zinc-blende GaAs (F-43m), interstitial C, charge 0, spin 1, about Cs symmetry, nucleus: As with 4 Ga at 2.43 to 2.45 Å, 3.48 Å from the atom with the most spin, mean of 4 alike; r2SCAN on HSE06 geometries (remark: the isotropic part lacks core polarization; in a test radical the isotropic part was over 25% off the all-electron value); isotropic part of the ⁷⁵As hyperfine interaction 34.1 MHz; axial hyperfine interaction parameter b for ⁷⁵As (where A∥ = a + 2b) 5.27 MHz